Compound; Symmetry; Method; α_sol (flat surface) [%]; LSPR quality factor −ε′/ε″ (λ = 800 nm); Reflectance R at λ = 800 nm [%]; Visible light transmission (VLT) at 10 nm film thickness [%]; Polarization-dependent reflectance difference (800 nm) [points]
tetragonal Cu3Al; I4/mmm, tetragonal; r2SCAN meta-GGA; 22; 4.63; 93; 54; 4